First-principles data

[DFT (r2SCAN)] Sr4Ni3As in Pmm2: density of states within about 0.2 eV of the Fermi level = 0.534 states/eV per atom